DFT (PBEsol) run on GdTe2 (space group No. 129), +2% [001] uniaxial strain finished: total magnetic moment per atom = 2.30 Bohr magnetons per atom
PET-OMat-S (machine-learned potential) run on ordered Mg0.5Zn0.5Sc2Ag (space group No. 166) finished: second-order elastic constant C44 = 24.00 GPa, isotropic Poisson ratio (VRH) = 0.313, polycrystalline longitudinal sound velocity = 4.655 km/s, vt (polycrystal) = 2.429 km/s, Debye temperature from elastic constants = 295.4 K
DFT (PBEsol) run on Fe2TlS3 (space group No. 63) finished: calculated electronic band gap = 0.00 eV
DFT (r2SCAN) run on KAuH2S2 (space group Pm) (remark: doubtful) finished: orientationally averaged effective hole mass (harmonic average) = 1.945 m0
MACE-MPA-0 (machine-learned potential) run on Mn4P2O9 (space group No. 62) finished: atomic volume = 13.5 Å^3/atom
MACE-MPA-0 (machine-learned potential) run on Ba2TeSe2 (space group No. 139) finished: second-order elastic constant C11 = 71.79 GPa, second-order elastic constant C12 = 33.69 GPa, second-order elastic constant C13 = 5.63 GPa, second-order elastic constant C33 = 87.93 GPa, second-order elastic constant C44 = -1.57 GPa
PET-OMat-S (machine-learned potential) run on PbSn4Te5 (space group I4/m) finished: formation energy = -0.32 eV/atom
WC run on simple cubic BaBiO3 finished: formation energy = -1.81 eV/atom
MS0 run on In3Al3P4As2 (space group No. 156), +1% isotropic strain within the (0001) plane finished: atomic volume = 24.3 Å^3/atom
hybrid DFT (HSE06) run on Hf4GaSe8 (space group No. 216), at the lattice parameters of Hf4GaS8 finished: calculated electronic band gap = 0.00 eV
DFT (PBEsol) run on ordered Sr2Cu3Al0.5Ga0.5 (space group No. 42) finished: atomic volume = 22.4 Å^3/atom
rVV10 run on C4H12F2CuN20 (space group P4nc) finished: GH = 17.19 GPa, polycrystalline Young's modulus (Hill) = 43.59 GPa, second-order elastic constant C11 = 67.78 GPa, second-order elastic constant C12 = 39.03 GPa, second-order elastic constant C13 = 18.62 GPa, second-order elastic constant C33 = 29.97 GPa